Crystal & Symmetry & Method & Number of 5s electrons per indium atom in filled states & Band center ε_5s − EF of occupied In states [eV] & Number of 5p electrons per indium atom in filled states & Number of 5d electrons per iridium atom in filled states & Band center ε_5d − EF of occupied Ir states [eV] & Number of 4p electrons per selenium atom in filled states \\
\hline
InIr4Se8 & F-43m & r2SCAN meta-GGA & 1.1 & -5.98 & 1.5 & 7.7 & -2.49 & 4.3 \\